compound & space group & case & theory & result \\
\hline
PtSiS & Pbca & - & hybrid DFT (HSE06) & energy of formation -0.84 eV/atom \\
niobium dioxide (NbO2) & No. 14 & - & optB86b-vdW & net moment 0.00 μB/atom \\
PdAu4Be5 & P4/mmm & - & DFT (r2SCAN) & bulk modulus 165 GPa \\
La3Al12Sb14 & P-3m1 & no spin & DFT (r2SCAN) & density 4.64 g/cm³; cohesive energy 3.58 eV/atom; states at Fermi level 0.135 per eV per atom \\
ScMgRuH6 & No. 216 & - & DFT (r2SCAN) & volume 8.2 Å³/atom \\
Tc3H & No. 167 & - & DFT (r2SCAN) & density 11.00 g/cm³; energy above competing phases 25 meV/atom; cohesive energy 5.32 eV/atom; states at Fermi level 0.64 per eV per atom \\
AgZnAuSiTe4 & I-4 & temperature: 600, bands: hse06, carriers: holes, doping: 19 & strained cells' levels (r2SCAN, without spin-orbit coupling) & holes' deformation potential 2.6 eV \\
Be2B2O5 & No. 4 & - & evGW0 & calculated band gap 11.92 eV \\